Simulation summary

compound & space group & case & method & remark & result \\
\hline
Mg$_{6}$Se$_{5}$S & C2/m & Cr$_{\mathrm{Mg}}$ defect & the study of a defect in HSE06 (with r²SCAN's lattice and size correction) & - & donor level below the CBM (HSE06) 1.44 eV; acceptor transition level of the defect above the valence band maximum (HSE06) 2.53 eV; depth of the deepest CTL from the closest band edge (HSE06 hybrid functional) 1.33 eV \\
Dy$_{5}$Tl$_{3}$ & P6$_{3}$/mcm & - & r2SCAN & 4f moments left out & total magnetic moment per atom 0.00 μB/atom \\
BeSnP2 & I-42d & - & evGW0 from r²SCAN & - & lowest direct quasiparticle bandgap at the evGW₀ level 1.96 eV \\
ScIn(BO3)2 & R-3 & (10-14) surface & r2SCAN & - & surface energy γ 0.94 J/m2 \\
Cu$_{2}$MgSnSe$_{4}$ & I-4 & - & r²SCAN+rVV10 & - & ΔE$_{f}$ -0.60 eV per atom \\
Sc$_{2}$VIr$_{5}$B$_{2}$ (100) & P4/mbm & - & r2SCAN & - & surface energy γ 2.58 J/m2 \\
Ba$_{16}$Sn$_{7}$GeO$_{32}$ & C2/m & - & r²SCANh & - & calculated electronic band gap 4.27 eV \\
MnCoGa (110) & I4mm & - & r2SCAN & on (110), next to Co and Mn & r2SCAN energy of H$_{2}$ fragments coadsorbed on neighboring sites -0.74 eV \\